## Y2PtTe(11-20) slab (space group R3m), slab thickness = 12.4 Å
HSEsol results
work function φ: 3.37 eV